DFT results

We ran DD-RSH-CAM on PbH3BrClF in Pnma, #62 and found that its calculated band gap is 6.01 eV.
We ran DFT-HSE06 on MnIr2Sn in Fm-3m, #225 and found that its average DOS within approximately ±0.2 eV of the Fermi level is 0.253 states/eV per atom, its spin polarisation in the vicinity of the Fermi level is 88.57 % and its max. atomic spin moment m_s is 4.146 Bohr magnetons.
When Pb4CdS2Se3 in R-3m, #166 is calculated with DFT-r2SCAN, the mean atomic volume is 26.9 Å3/atom.
When Ni6BBi2 in Fm-3m, #225 is calculated with MS2, the average DOS within approximately ±0.2 eV of the Fermi level is 0.807 states/eV per atom.